Formula & Symmetry & Theory & Result \\
\hline
OsCl$_4$ & P$\bar{3}$1m, #162 & r²SCAN & magnetic moment per atom 0.00 μB/atom \\
C$_6$N$_3$Cl$_{15}$ & R3m, #160 & r2SCAN+D4 & ΔH$_f$ -0.16 eV atom⁻¹ \\
MnLa$_2$SiN$_4$ & I$\bar{4}$, #82 & r²SCAN & mass density 6.17 g/cm3; cohesive energy of the solid 5.53 eV atom⁻¹ \\
Ti5Mo5Ge2B4 & Cm & PBEsol & PBEsol temperature derivative of pressure at constant volume and 300 K 3.81 MPa/K \\